Simulation summary

a-In-Ga-O (cation ratio In:Ga = 3:1), O atom (bonded to 4 In; 3.62 Å from the defect) at interstitial H (charge -1; as a hydroxyl; nearest metals In at 2.6 Å, In at 2.6 Å, In at 2.7 Å, In at 2.7 Å and In at 3.1 Å); LAK on r2SCAN geometries (remark: such values missed their lab check; a learned potential made the glass; metals trap two of the electrons, and in HSE06 such forms are almost never as stable as charge +1; includes a lasting rearrangement of the glass); ¹⁷O NMR quadrupolar coupling parameter C_Q 1.81 MHz
diamond(001)-2×1 with the rest of the surface covered by H, reaction H2O(g) → OH* + H* (dissociative adsorption) at the two atoms of one dimer (bare C and bare C), 1.01 nm² slab cell; transition-state theory on HSE06-D3(BJ)//r2SCAN+rVV10 (remark: r2SCAN+rVV10 missed its lab check on barriers); log10(rate/s⁻¹) per free site from the gas at 1 Torr, 700 °C -1.3; log10(rate/s⁻¹) per free site from the gas at 1 Torr, 900 °C -0.6; log10(rate/s⁻¹) per free site from the gas at 1 Torr, 1100 °C -0.1; log k (base 10, s⁻¹) referenced to the adsorbed state, T = 700 °C 5.9
vanadium nitride (P-6m2), Mn solute, Δμi ≤ 0 and vacancy E_f ≥ 0 as the only bounds on the rich limits, no limits from other compounds; optB86b-vdW on r2SCAN geometries (remark: the same calculation in r2SCAN missed its lab check); equilibrium activation energy Q for diffusion via V vacancies in the V-rich limit, measured from its lowest-energy site 7.11 eV; equilibrium Ea for V-vacancy-assisted diffusion from the ground-state site, N-rich 4.38 eV
N vacancy with extra O near the Si3N4/SiO2 interface, at a depth of 1.1 Å in amorphous SiO2 from interface 1; HSE06 (remark: one site in one model; this method missed its lab check); +1/0 CTL referenced to the VBM of amorphous Si3N4 2.44 eV; 0/-1 CTL referenced to the VBM of amorphous Si3N4 2.71 eV
the reaction Si3H8* → SiH3SiH2* + SiH3* on Si-terminated CoSi2(111) precovered with 5.4 Co per nm², 1.12 nm² cell; r2SCAN+rVV10//rev-vdW-DF2 (remark: the same calculation in rev-vdW-DF2 missed its lab check on clean surfaces' barriers; the program warned about an electronic state; the path may rise further; only an estimate, as no saddle converged); ETS − E(gas-phase reactant) -2.81 eV
bare Cu(111), Nb atom (bonded to 5 F, and to Cu of the surface) of intact adsorbed NbF5, coverage 1.14 per nm²; r2SCAN ΔSCF on r2SCAN+rVV10 geometries (remark: not checked against measurements; less sure for a transition metal in a compound); work-function-corrected Nb 3d5/2 binding energy shift vs. Nb with 5 bonded F neighbours in NbF5 vapour (Φ of the adsorbate-free surface added) -5.06 eV; Nb 3d5/2 binding-energy shift excluding final-state relaxation, with the pre-adsorption surface work function added (reference: Nb bonded to 5 F in gas-phase NbF5) -0.27 eV; final-state (FS) term of the Nb 3d5/2 CLS (ref. Nb bound to 5 F in NbF5 gas, adsorbate-free surface WF added) -4.79 eV
(101) surface of α-cristobalite SiO2 with a single-silanol density of 4.9 nm⁻², O atom (in C4H10InO3; bonded to 2 O) of the adsorbed product of the step O-InEt2* + O3 → O-InEt(OOOEt)* (earlier: InEt3 binds at O-H and loses Et as C2H6), θ = 0.61 nm⁻²; r2SCAN ΔSCF on r2SCAN+rVV10 geometries (remark: its lab check passed, but had no case like this; the product may have lower forms); O 1s core ionization energy (relative to the vacuum level of the surface with no adsorbate, calibrated using one experimental peak) 540.30 eV; oxygen 1s core-electron binding energy shift (ΔCEBE) from the same level in the substrate 2.33 eV; initial-state contribution to the substrate-referenced oxygen 1s binding-energy shift 2.84 eV; final-state term of ΔEB(O 1s) relative to the substrate peak -0.51 eV
clean (-111) face of ZrO2 in the monoclinic phase, surface O atom (bonded to 2 Zr, and to Ti of the adsorbate; level with the adsorbate-free surface's top heavy atom; one of 2 alike) beside the adsorbed product of the step TiCl3* → TiCl2* + Cl* (earlier: TiCl4 dissociates at its bond to Cl), θ = 0.75 nm⁻²; PBEsol ΔSCF on r2SCAN+rVV10 geometries (remark: its lab check passed, but had no case like this; the product may have lower forms); O 1s core ionization energy (relative to the vacuum level of the surface with no adsorbate, calibrated using one experimental peak) 535.97 eV; oxygen 1s core-electron binding energy shift (ΔCEBE) from the same level in the substrate 0.63 eV
beta-gallium oxide, gallium vacancy defect neighboring indium replacing gallium, charge -2, spin 1/2, on the Ga site with 4 O at a mean 1.84 Å and the Ga site with 6 O at a mean 2.00 Å, about Cs symmetry, nucleus: In with 6 O at 2.08 to 2.23 Å, part of the defect, 6.8 Å from the atom with the most spin; r2SCAN on HSE06 geometries; quadrupolar coupling constant CQ of ¹¹⁵In 125 MHz; atomic spin population (Voronoi partitioning) 0.000 electrons
a-In–Ga–Zn–O with cation ratio In:Ga:Zn = 1:1:4, O atom (bonded to 1 In, 2 Ga and 1 Zn; 3.49 Å from the defect) at interstitial H (charge -1; as a hydroxyl; nearest metals Ga at 2.5 Å, Zn at 2.6 Å, Zn at 2.6 Å, Zn at 2.9 Å and Ga at 2.9 Å); HSE06 on r2SCAN geometries (remark: such values missed their lab check; a learned potential made the glass; it may ionize in a larger cell; metals trap two of the electrons, and in HSE06 such forms are almost never as stable as charge +1); ¹⁷O NMR quadrupolar coupling parameter C_Q 2.87 MHz
indium arsenide (F-43m), stretched along [100] with all other stress components relaxed to a constant 8 GPa hydrostatic pressure, stress and strain in excess of their hydrostatic values; r2SCAN (remark: past the first instability in r2SCAN); bond distance r_In–As (bond with the largest elongation, ε_tensile = 20%) 2.627 angstrom; bond distance r_In–As (bond with the largest elongation, ε_tensile = 22.5%) 2.642 angstrom; bond distance r_In–As (bond with the largest elongation, ε_tensile = 25%) 2.655 angstrom; bond distance r_In–As (bond with the largest elongation, ε_tensile = 27.5%) 2.669 angstrom; bond distance r_In–As (bond with the largest elongation, ε_tensile = 30%) 2.681 angstrom; bond distance r_In–As (bond with the largest elongation, ε_tensile = 31.2%) 2.685 angstrom
ferroelectric orthorhombic hafnium oxide, nitrogen replacing oxygen neighboring nitrogen replacing oxygen, charge +3, spin 1/2, on the O site with 3 Hf at a mean 2.10 Å and the O site with 4 Hf at a mean 2.18 Å, about C1 symmetry, nucleus: N with 1 N at 1.17 Å and 2 Hf at 2.21 to 2.24 Å, part of the defect, 1.17 Å from the atom with the most spin; HSE06 (remark: the electron may be partly the host's own); smallest-magnitude principal value of the ¹⁴N hyperfine tensor -17.4 MHz; principal component of A(¹⁴N) with the second-largest magnitude -20.5 MHz; largest-magnitude principal component of the nitrogen-14 hyperfine interaction 38.0 MHz; core contribution to A_iso(¹⁴N) -16.7 MHz
monoclinic Hf0.5Zr0.5O2, space group P21/c, with Y on 6.25% and W on 3.12% of cation sites, zero stress, one Zr15Hf14Y2WO64 special quasirandom structure (SQS); r2SCAN+rVV10 (remark: not checked against measurements); shortest lattice parameter of the pseudocubic cell 5.122 angstrom; intermediate axis length of the pseudocubic unit cell 5.219 angstrom; maximum pseudocubic lattice parameter 5.283 angstrom
the gas-phase dissociation Zr(NMe2)3(O2CH) → Zr(NMe2)3 + O2CH; B2GP-PLYP-D3(BJ)//ωB97X-D3(BJ) (remark: not checked against measurements); D_0 5.93 eV
Rh interstitial in a-Ta3N5, charge state +3, averaged over cells; r2SCAN (remark: a learned potential made the glass); Bader charge of rhodium (Rh) at the beginning of the diffusion hop 0.96 e; total magnetisation at the starting point of the migration path 0.0 μ_B; closest-atom distance from Rh at the starting site for migration 1.96 angstrom; strain energy of the amorphous host at the initial state of the hop 2.48 eV
Ir(111) with a quarter monolayer of O adsorbed at fcc hollows in a (2×2) pattern, surface Ir atom (bonded to 9 Ir, and to Cl of the adsorbate; 1.2 Å below the adsorbate-free surface's top heavy atom; one of 2 alike) beside intact adsorbed WOCl4, θ = 0.98 nm⁻²; r2SCAN+rVV10 (remark: partly dissociated, with a bond stretched by over 18%; at best metastable, as a reacted form is lower; a bond of the surface opens); Ir-Ir bond length (min) 2.68 angstrom; largest bond length d(Ir–Ir) 2.75 angstrom; surface–adsorbate Ir–Cl bond length 2.34 angstrom
amorphous-phase In2O3, In atom (bonded to 5 O at 2.04 to 2.20 Å), pristine, quenched model 7; LAK on r2SCAN geometries (remark: such values missed their lab check, which had only other elements; a learned potential made the glass); QCC C_Q for In-115 107 MHz
Ru(acac)2 adsorbed on Al/Ru-terminated RuAl(110), acac: acetylacetonate; r2SCAN+rVV10//rev-vdW-DF2 (remark: the same calculation in rev-vdW-DF2 missed its lab check; the slab's lower magnetic state isn't used); formation energy referenced to solid Ru and gas-phase CH4, H2O and H2 9.46 eV
splitting of CH3N(CH3)CH2CH2* into N(CH3)2* and C2H4* on the Ni2Al3(10-11) surface with aluminum as the outermost layer; RPBE//rev-vdW-DF2 (remark: not checked against measurements); ΔE_rxn (species adsorbed separately) -1.01 eV
polar orthorhombic (Pca21) HfO2 with Y on 6.25% of the cation sites and H on 3.12% of the anion sites, fully relaxed at zero stress, one Hf30Y2O62H2 special quasirandom structure, uniform switching path that exchanges the polar and spacer layers; r2SCAN+rVV10; mean anion displacement relative to the cations 0.555 angstrom; effective charge of an anion over its travel -1.91 e
4H-silicon carbide (P6_3mc), platinum replacing silicon, 4H polytype, charge -1, spin 3/2, on the hexagonal site of Si, about C3v symmetry, nucleus: C with 4 Si at 1.87 to 1.89 Å, 4.77 Å from the atom with the most spin, mean of 9 alike; r2SCAN on HSE06 geometries (remark: in a test radical the isotropic part was over 25% off the all-electron value); carbon-13 contact hyperfine coupling 6.75 MHz; ¹³C anisotropic hyperfine parameter b (A∥ = a + 2b) 1.09 MHz
Cl monomer on Al(110); r2SCAN+rVV10; adatom–Al bond length (shortest) at the most stable site 2.15 angstrom; vertical adatom height in the most favourable adsorption site, referenced to the clean surface's outermost atom 2.35 angstrom; Bader charge at the preferred adsorption site -0.86 e; absolute value of the Hirshfeld-projected spin moment on the adatom, most stable site 0.00 μ_B
Ag_2/RuO2(110) (clean surface), lowest-energy geometry found, no chemical reaction with the support; PBEsol (remark: the same calculation in r2SCAN+rVV10 missed its lab check; the slab's magnetism may be an artefact); Eb/n relative to isolated adatoms (positive = attractive) 0.57 eV; dissociation energy for loss of one atom as an isolated adatom 1.15 eV; ΔE per atom relative to bulk metal 0.87 eV; energy released per atom on forming the adsorbed cluster from free gas-phase atoms (positive if exothermic) 2.21 eV
subsurface interstitial F under the Ni/Si-terminated NiSi(010) surface, axes b < a < c, the most weakly bound atom of an adsorbed layer of 5.2 F atoms/nm² (3 per cell), with the others left on the surface, most stable site up to 2.15 Å deep; rev-vdW-DF2 (remark: a host atom moved far off its site; metastable, as a structure with a displaced host atom lies lower); vertical offset of F above the highest atoms of the clean substrate -1.61 angstrom; nearest F–Si separation 1.69 angstrom; distance d_F–F to the nearest neighbouring F of the overlayer 4.48 angstrom; atoms-in-molecules (AIM) charge of fluorine -0.91 e